Simulation summary

a-Si3N4 surface bearing 4.3 NH2 groups and 4.3 NH groups per nm², reaction [C4H10O3Si]H* + Ru(EtCp)2 → [C4H10O3Si]Ru(EtCp)* + EtCpH (Ru(EtCp)2 = bis(ethylcyclopentadienyl)ruthenium) at a full inhibitor layer of butyltrihydroxysilane (bound by Si(nBu)(OH)3 + NH2* → SiC4H11O3* + NH3; 3.4 per nm²), less one molecule per cell,, cell footprint 1.16 nm² / r²SCAN+rVV10 (remark: one patch of a glass that a learned potential made; the reference layer relaxed to a lower form; the slab has a lower form) / H–C distance of the forming or breaking bond in the activated complex 1.32 Å / Ru–O distance of the forming or breaking bond in the activated complex 2.18 Å / O–H distance of the forming or breaking bond in the activated complex 1.28 Å / reacting Ru-C distance at the transition state, shortest of 5 2.27 Å / largest of 5 reacting Ru–C interatomic distances at the saddle point 3.07 Å
amorphous SiO2 with 4.1 OH per nm², reaction O-H* + Hf(MeCp)2Me2 → O-Hf(MeCp)2Me* + CH4 (Hf(MeCp)2Me2 = dimethylbis(methylcyclopentadienyl)hafnium) at a full inhibitor layer of acetic acid (bound by AcOH + OH* → C2H3O2* + H2O; 3.4 per nm²), 1.45 nm² cell / r²SCAN+rVV10 (remark: one patch of a glass that a learned potential made; the slab has a lower form) / H–C distance of the forming or breaking bond in the activated complex 1.42 Å / Hf–O distance of the forming or breaking bond in the activated complex 3.90 Å / O–H distance of the forming or breaking bond in the activated complex 1.22 Å / Hf–C distance of the forming or breaking bond in the activated complex 2.44 Å
monoclinic ZrO2(-111), hydroxylated (4.5 bridging OH per nm²), reaction O-H* + Ru(tmm)(CO)3 → O-Ru(CO)3(tmm·H)* (Ru(tmm)(CO)3 = tricarbonyl(trimethylenemethane)ruthenium) at a full inhibitor layer of acetylacetone (enol) (bound by Hacac + OH* → C5H7O2* + H2O; 3.0 per nm²), less one molecule per cell,, cell footprint 1.33 nm² / r²SCAN+rVV10 (remark: the reference layer relaxed to a lower form) / H–C distance of the forming or breaking bond in the activated complex 1.25 Å / Ru–O distance of the forming or breaking bond in the activated complex 3.06 Å / O–H distance of the forming or breaking bond in the activated complex 1.46 Å / Ru–C distance of the forming or breaking bond in the activated complex 2.64 Å
model native oxide of Cu: Cu2O(100), bridging OH coverage 5.6 per nm², reaction O-H* + Ru(tmm)(CO)3 → O-Ru(CO)3(tmm·H)* (Ru(tmm)(CO)3 = tricarbonyl(trimethylenemethane)ruthenium) at a full inhibitor layer of ethanol (bound by EtOH + OH* → C2H5O* + H2O; 5.6 per nm²), less one molecule per cell,, cell footprint 1.43 nm² / r²SCAN+rVV10 / H–C distance of the forming or breaking bond in the activated complex 1.44 Å / Ru–O distance of the forming or breaking bond in the activated complex 2.26 Å / O–H distance of the forming or breaking bond in the activated complex 1.16 Å / Ru–C distance of the forming or breaking bond in the activated complex 3.10 Å
amorphous Al2O3 with 7.2 OH per nm², reaction O-H* + GaMe3 → O-GaMe2* + CH4 (GaMe3 = trimethylgallium) at a full inhibitor layer of aniline (bound by aniline + OH* → C6H6N* + H2O; 4.5 per nm²), less one molecule per cell,, 1.11 nm² cell / r²SCAN+rVV10 (remark: one patch of a glass that a learned potential made; the slab has a lower form) / H–C distance of the forming or breaking bond in the activated complex 1.37 Å / Ga–O distance of the forming or breaking bond in the activated complex 3.06 Å / O–H distance of the forming or breaking bond in the activated complex 1.29 Å / Ga–C distance of the forming or breaking bond in the activated complex 2.23 Å
bare (0001) face of ruthenium, reaction [C2H4S2]H* + Ru(EtCp)2 → [C2H4S2]Ru(EtCp)* + EtCpH (Ru(EtCp)2 = bis(ethylcyclopentadienyl)ruthenium) at a full inhibitor layer of 1,2-ethanedithiol (bound by ethanedithiol → C2H5S2* + ½ H2; 3.2 per nm²), cell footprint 1.57 nm² / r²SCAN+rVV10 / H–C distance of the forming or breaking bond in the activated complex 1.47 Å / Ru–S distance of the forming or breaking bond in the activated complex 2.34 Å / S–H distance of the forming or breaking bond in the activated complex 1.56 Å / reacting Ru-C distance at the transition state, shortest of 5 2.16 Å / largest of 5 reacting Ru–C interatomic distances at the saddle point 3.11 Å